First-principles data

formula & case & method & remark & defect formation enthalpy with the Fermi energy at midgap [eV] & stable charge state q at midgap E_F [e] \\
\hline
B1 lead(II) sulfide & H substituting for S (H_S), μ_i = μ_i(pure element) for every species & r²SCAN+rVV10 with HSE06 band edges & not checked against measurements & 2.33 & 1 \\